Simulation summary

Crystal; Symmetry; System; Functional; Transition level (2+/0) above Ev [eV]; Transition level (2+/0) below Ec [eV]; Transition level (0/2−) above Ev [eV]; Transition level (0/2−) below Ec [eV]; Triple acceptor level (2−/3−) above Ev [eV]; Triple acceptor level (2−/3−) below Ec [eV]
BiAl2Se4; P4/nnc, #126; selenium-site vacancy (V(Se)); DD-RSH-CAM; 1.76; 1.54; 1.94; 1.36; 2.65; 0.65